Computed values

We ran HSE03 on Zn at the Pt position in Pt<sub>3</sub>Cu<sub>4</sub> (R3, rhombohedral) (16.7% Zn) and found that its average DOS within approximately ±0.4 eV of the Fermi level is 0.293 states/eV per atom.